hydroxylated α-cristobalite SiO2(101) with 4.9 single silanols per nm², reaction O-H* + AlEt3 → O-AlEt2* + C2H6 (first ligand exchange), lateral cell area of 1.63 nm² by r2SCAN+rVV10 → H-C distance at the transition state (a bond that the reaction forms) 1.58 Å, Al-O distance at the transition state (a bond that the reaction forms) 1.93 Å, O-H distance at the transition state (a bond that the reaction breaks) 1.12 Å, Al-C distance at the transition state (a bond that the reaction breaks) 2.09 Å, lower bound on the transition state's imaginary frequency 875 cm-1